Computed values

PBEsol gives an isolated 1.21 nm thick (100) slab of cubic Ni (nickel) (Fm-3m) (7 atomic layers thick, [011] transport direction, T = 300 K) (remark: not checked against measurements) a ballistic conductance per width (Fermi level shifted by -0.2 eV) of 25.5 G₀/nm, a ballistic conductance per width (Fermi level shifted by -0.1 eV) of 25.6 G₀/nm, a ballistic conductance per width (Fermi level shifted by +0.1 eV) of 24.2 G₀/nm and a ballistic conductance per width (Fermi level shifted by +0.2 eV) of 22.4 G₀/nm.

harmonic transition-state theory on optB88-vdW//rev-vdW-DF2 gives the reaction Ir(EtCp)(chd)* → Ir(chd)* + (EtCp)* on Ir(111) precovered with 5.0 O per nm² (1.61 nm² cell, chd: 1,3-cyclohexadiene) (remark: the same calculation in rev-vdW-DF2 missed its lab check on clean surfaces' barriers; an adsorbed state may be short-lived; DFT didn't follow the whole path; may be too fast, as any rise to the separated fragments isn't counted) a log10 of the forward rate constant in s⁻¹ (200 °C) of 2.7, a log10 of the forward rate constant in s⁻¹ (300 °C) of 4.3 and a log10 of the forward rate constant in s⁻¹ (400 °C) of 5.4.

HSE06 on r²SCAN+rVV10 geometries predicts that polar orthorhombic (Pca21) Hf0.5Zr0.5O2 with N on 3.12% of the anion sites and compensating vacancies on 1.56% of the O sites ((001) film, -2% biaxial strain, Hf16Zr16O61N2 SQS cell, homogeneous polarization switching via the tetragonal phase) (remark: not checked against measurements) has a switching barrier of 45.7 meV per formula unit.

rev-vdW-DF2//r²SCAN+rVV10 gives the reaction C2H5* + H* → C2H6(g) (recombinative desorption) at two top atoms that face each other across a trough (Al-C2H5 and Sb-H) on otherwise clean (110)-oriented AlSb surface (periodic surface cell, 1.61 nm²) (remark: r2SCAN+rVV10 missed its lab check on barriers) an activation barrier of 0.89 eV and a reverse barrier (from the adsorbed products) of 1.68 eV.

binary-encounter-Bethe (BEB) theory on G0W0 levels//ωB97X-D3(BJ) predicts that gaseous As(SiH3)3 (name: tris(silyl)arsine) (remark: not checked against measurements) has a total electron-impact ionization cross section at 10 eV of 0.121 Å², a total electron-impact ionization cross section at 12 eV of 1.16 Å², a total electron-impact ionization cross section at 15 eV of 4.12 Å², a total electron-impact ionization cross section at 20 eV of 9.06 Å², a total electron-impact ionization cross section at 30 eV of 15.2 Å² and a total electron-impact ionization cross section at 50 eV of 18.5 Å².

DD-r²SCAN gives the vacancy-Te pair (V_Ga–Te_P) in GaP (gallium(III) phosphide) (most stable geometry for each charge state) (remark: not checked against measurements) a relaxation volume (charge -1, Fermi level at the valence band top) of 1.6 Å³, a relaxation volume (charge -1, Fermi level at the conduction band bottom) of 4.5 Å³, a slope of the formation energy with tensile biaxial strain in the (001) plane (charge -1, Fermi level at the valence band top, minimum over orientations) of -13 meV/%, a slope of the formation energy with tensile biaxial strain in the (001) plane (charge -1, Fermi level at the valence band top, maximum over orientations) of -10 meV/%, a slope of the formation energy with tensile strain under uniaxial stress along [110] (charge -1, Fermi level at the valence band top, minimum over orientations) of -37 meV/% and a slope of the formation energy with tensile strain under uniaxial stress along [110] (charge -1, Fermi level at the valence band top, maximum over orientations) of 25 meV/%.

r2SCAN predicts that an O atom (of a hydroxyl; neighbours Ga at 1.90 Å (which has 5 O), In at 2.09 Å (6 O); H at 0.983 Å; 0.98 Å from the defect) at interstitial H (charge +1; as a hydroxyl; nearest metals Ga at 2.5 Å, Ga at 2.6 Å, Ga at 2.6 Å, Zn at 2.7 Å and In at 2.8 Å) in amorphous In-Ga-Zn oxide (In:Ga:Zn = 2:3:1) (remark: not checked against measurements; a learned potential made the glass; without the cell's charged background, about 0.2 eV higher per unit of positive charge; with the core hole its sign may differ) has an initial-state O 1s binding-energy shift (relative to its element's mean in the defect-free film) of 0.23 eV and an initial-state O 1s binding-energy shift (relative to the same atom without the defect) of 1.03 eV.

rev-vdW-DF2 gives the band of the bend of NH bonded to two Mo and N (the higher in wavenumber of 2 such; one mode per cell) at the reacting site after the step N2H4 → NHNH2* + H* (N2H4 dissociates at a bond to H) on Mo(110)-(2×1)-O with O in threefold hollows at half-monolayer coverage (supercell cross-section 1.1 nm²) (remark: not checked against measurements; the product may have lower forms) an infrared intensity (per cell, field normal to the surface) of 0.0 km/mol.